First-principles data

C10H12Cu2N10O2 (#14) / r2SCAN+rVV10 shifted to the HSE06 gap / refractive index at 589 nm nearly normal to the bc plane 1.63 / refractive index at 589 nm for light polarized along b 1.70 / refractive index n for 589 nm light polarised at 6° to the c axis 1.98
Cs3DyPm2Se6 (#12) / r2SCAN+rVV10 shifted to the HSE06 gap / refractive index at 589 nm normal to the ab plane 2.36 / refractive index along the a axis at 589 nm 2.48 / refractive index at 589 nm for light polarized along b 2.48
CdHgSe4Sn (#82) / r2SCAN+rVV10 shifted to the HSE06 gap / ordinary refractive index at 589 nm 3.10 / refractive index at 589 nm for light polarized along c 3.16
As2K4PdS8 (#2) / r2SCAN+rVV10 shifted to the HSE06 gap / RI at 589 nm (vibration direction 36° from b) 2.15 / real part of the refractive index at 589 nm with the electric field 35° off the a axis 2.19 / refractive index n for 589 nm light polarised at 46° to the c axis 2.41